When one Ir atom on free-standing graphene with a six-atom hole (one ring) whose 6 rim atoms each carry one H is calculated with r2SCAN+rVV10 (remark: this method missed its lab check), the transition-state energy relative to the isolated atom, for passage through the sheet is -1.63 eV, the formation energy of the pass-through transition state, referenced to bulk Ir is 5.96 eV and the transition-state energy of through-layer migration, adatom on the pristine layer as reference is -0.44 eV.